Computed values

## C5HF4N (Pnma)
r2SCAN+rVV10 shifted to the HSE06 gap results
RI (long-wavelength limit): 1.67
ε_inf: 2.77
index of refraction at 589 nm: 1.70
static electronic birefringence: 0.315
birefringence at 589 nm: 0.349
V-number: 26